Simulation summary

At the RPBE level, Co substituting for Cu at the Σ5 (310)[001] symmetric tilt grain boundary in fcc Cu (one Co atom per 0.20 nm² of boundary, pulled along its normal at 0 K with the lateral lattice held, 40-site bicrystal 3.6 Å across at its narrowest with boundaries 12 Å apart, strain counted from the clean bicrystal's length, tension positive) shows a normal stress σ$_{n}$ (ε = 0%) of 1.0 GPa, a normal stress σ$_{n}$ (ε = 3%) of 4.9 GPa and a normal stress σ$_{n}$ (ε = 6%) of 8.1 GPa.